Calculated properties

| compound | case | functional | remark | lower bound on log10 of the ratio of uptake rates, Mo(110) to SiO2, at 350 °C | upper bound of log_10(r_Mo(110)/r_SiO2), r = uptake rate, at 350 °C |
|---|---|---|---|---|---|
| bare Mo(110) vs. a-SiO2 (4.1 OH/nm²) | initial uptake of bis(tert-butylimido)bis(dimethylamido)molybdenum after the inhibitor acetylacetone (enol) (100 Pa; a layer with a one-molecule gap in each cell wherever it stays), 10 Pa precursor partial pressure | transition-state theory on optB88-vdW//r2SCAN+rVV10 (no better than guessing on published processes) | r2SCAN+rVV10 missed its lab check on sticking probabilities; first steps on ideal surfaces, not a film's selectivity; one patch of a glass that a learned potential made; the limits are for a further step that takes 1 s or no time; the slab has a lower form; this approach missed its lab check on selectivity; uptake on Mo(110) may be too low; uptake on SiO2 may be too high | -18.8 | -16.8 |